CdFe2O4 (Imma, No. 74) was studied in GGA-PBEsol, where its elastic Debye temperature equals 441.2 K.